Computed values

We ran PBEsol on Ag4Al3GaSe4Te4 in C2 and found that its density ρ is 5.429 g/cm3, its average nearest-neighbor distance ⟨d$_{NN}$⟩ is 2.526 Å, its a is 8.642 Å, its b lattice parameter is 11.53 Å, its unit-cell parameter c is 8.649 Å and its β angle of the conventional unit cell is 91.36 degrees.